| formula | space group | case | theory | remark | result |
|---|---|---|---|---|---|
| La6Ni6P17 | I-43m | (100) surface plane, terminated by 2 P, with La4Ni4P beneath | r²SCAN | - | vacuum work function 3.8 eV |
| Cs3ZnH5 | I4/mcm | point defect Va_Zn | HSE | - | ε(0/2+) − Ev 1.69 eV; Ec − ε(0/2+) 2.02 eV; ε(2-/0) − Ev 2.82 eV; Ec − ε(2-/0) 0.89 eV |
| sillenite-type Bi12GeO20 | - | point defect Va_Bi | r2SCAN with HSE06 band edges | further charges may be stable | no. of unpaired electrons for defect charge +2 1; no. of unpaired electrons for defect charge +1 2; no. of unpaired electrons for defect charge -3 0.00 |
| SnGe3O8 | Immm | neutral O vacancy, site 8n at 0.27 0.2 0, O-rich | r²SCAN | - | E_form 4.4 eV |